DFT results

[DFT-r2SCAN] Ag2O3 [Fdd2], at 300 kelvin: 3rd-order/2nd-order force ratio in percent for thermal displacements with classical statistics = 15, percentage contribution of four-phonon processes to the scattering of heat-carrying phonons = 6, wave-like tunneling share of κL in percent = 2
[DFT-r2SCAN] C40 TaSi2 [P6222], at 600 K: 3rd-order/2nd-order force ratio in percent for thermal displacements with classical statistics = 18, percentage contribution of four-phonon processes to the scattering of heat-carrying phonons = 4, wave-like tunneling share of κL in percent = 2
[r²SCAN+rVV10] LiBa2GaS4 [P21/m], at 300 kelvin: 3rd-order/2nd-order force ratio in percent for thermal displacements with classical statistics = 21, percentage contribution of four-phonon processes to the scattering of heat-carrying phonons = 28, wave-like tunneling share of κL in percent = 18
[DFT-r2SCAN] CaSnO2S [P4mm], at 600 K: 3rd-order/2nd-order force ratio in percent for thermal displacements with classical statistics = 24, percentage contribution of four-phonon processes to the scattering of heat-carrying phonons = 10, wave-like tunneling share of κL in percent = 4
[r²SCAN+U] Mg4VO5 [I4/m], at 600 kelvin: 3rd-order/2nd-order force ratio in percent for thermal displacements with classical statistics = 18, percentage contribution of four-phonon processes to the scattering of heat-carrying phonons = 12, wave-like tunneling share of κL in percent = 6
[DFT-r2SCAN] half-Heusler NbCoGe, at 600 kelvin: 3rd-order/2nd-order force ratio in percent for thermal displacements with classical statistics = 15, percentage contribution of four-phonon processes to the scattering of heat-carrying phonons = 10, wave-like tunneling share of κL in percent = 1
[r²SCAN+rVV10] Sc3In3ZrSe8 [R-3m], at 300 kelvin: 3rd-order/2nd-order force ratio in percent for thermal displacements with classical statistics = 20, percentage contribution of four-phonon processes to the scattering of heat-carrying phonons = 25, wave-like tunneling share of κL in percent = 23
[DFT-r2SCAN] AuRhS2 [R-3m], at 600 kelvin: 3rd-order/2nd-order force ratio in percent for thermal displacements with classical statistics = 20, percentage contribution of four-phonon processes to the scattering of heat-carrying phonons = 27, wave-like tunneling share of κL in percent = 0.00
[DFT-r2SCAN] InAlO3 [Pnma], at 300 K: 3rd-order/2nd-order force ratio in percent for thermal displacements with classical statistics = 12, percentage contribution of four-phonon processes to the scattering of heat-carrying phonons = 8, wave-like tunneling share of κL in percent = 8
[DFT-r2SCAN] Y3MnGaS7 [P63], at 600 kelvin: 3rd-order/2nd-order force ratio in percent for thermal displacements with classical statistics = 25, percentage contribution of four-phonon processes to the scattering of heat-carrying phonons = 9, wave-like tunneling share of κL in percent = 31
[DFT-r2SCAN] ZnSeO3 [P21/c], at 600 kelvin: 3rd-order/2nd-order force ratio in percent for thermal displacements with classical statistics = 23, percentage contribution of four-phonon processes to the scattering of heat-carrying phonons = 25, wave-like tunneling share of κL in percent = 29
[DFT-r2SCAN] CdGaAsS [R3m], at 300 kelvin: 3rd-order/2nd-order force ratio in percent for thermal displacements with classical statistics = 18, percentage contribution of four-phonon processes to the scattering of heat-carrying phonons = 15, wave-like tunneling share of κL in percent = 0.00
[DFT-r2SCAN] kyanite-type Al2GeO5 [P-1], at 300 kelvin: 3rd-order/2nd-order force ratio in percent for thermal displacements with classical statistics = 12, percentage contribution of four-phonon processes to the scattering of heat-carrying phonons = 2, wave-like tunneling share of κL in percent = 3
[r²SCAN+rVV10] Ba4HfAs4 [P42/nmc], at 600 kelvin: 3rd-order/2nd-order force ratio in percent for thermal displacements with classical statistics = 27, percentage contribution of four-phonon processes to the scattering of heat-carrying phonons = 12, wave-like tunneling share of κL in percent = 24
[DFT-r2SCAN] Y3ONS2 [C2/m], at 600 kelvin: 3rd-order/2nd-order force ratio in percent for thermal displacements with classical statistics = 21, percentage contribution of four-phonon processes to the scattering of heat-carrying phonons = 11, wave-like tunneling share of κL in percent = 8
[DFT-r2SCAN] SrHCl [P4/nmm], at 600 kelvin: 3rd-order/2nd-order force ratio in percent for thermal displacements with classical statistics = 27, percentage contribution of four-phonon processes to the scattering of heat-carrying phonons = 22, wave-like tunneling share of κL in percent = 11